First-principles data

Within HSE06, the Hf_Al–H_i center in AlN (charge -1, spin 1/2, about C1 symmetry, nucleus: H with 2 Al at 1.80 to 1.81 Å and 1 Hf at 1.86 Å, part of the defect, 1.86 Å from the atom with the most spin) is found to have an isotropic ¹H hyperfine coupling a of -2.95 MHz, an axial ¹H hyperfine coupling b (A∥ = a + 2b) of 2.79 MHz, a net spin on the atom (in its Voronoi cell) of 0.004 electrons and a net s spin on the atom (in its PAW sphere) of -0.001 electrons.
The Mg_Ti–H_i center in rutile TiO2 (charge 0, spin 1/2, about C1 symmetry, nucleus: H with 1 O at 0.98 Å and 1 Ti at 2.37 Å, part of the defect, 3.3 Å from the atom with the most spin) was studied in DD-PBE0 on HSE06 geometries (remark: this charge is never the stable one), where its isotropic ¹H hyperfine coupling a equals 0.12 MHz, its axial ¹H hyperfine coupling b (A∥ = a + 2b) equals 1.76 MHz and its net spin on the atom (in its Voronoi cell) equals 0.000 electrons.